At the transition-state theory on optB88-vdW//r²SCAN+rVV10 (no better than guessing on published processes) level, the initial uptake of bis(ethylcyclopentadienyl)ruthenium after the inhibitor (dimethylamino)trimethylsilane (100 Pa; a full layer wherever it stays) on bare Co(0001) versus methylated amorphous SiO2 (SiOCH model) with 2.8 Si-CH3 per nm² and 1.4 OH per nm² (precursor at 10 Pa) (remark: r2SCAN+rVV10 missed its lab check on sticking probabilities; first steps on ideal surfaces, not a film's selectivity; one patch of a glass that a learned potential made; the slab may have a lower form; this approach missed its lab check on selectivity; uptake on Co(0001) may be too high) shows an orders of magnitude by which uptake on Co(0001) is faster than on SiOCH at 150 °C of 19.5, an orders of magnitude by which uptake on Co(0001) is faster than on SiOCH at 250 °C of 19.1 and an orders of magnitude by which uptake on Co(0001) is faster than on SiOCH at 350 °C of 15.3.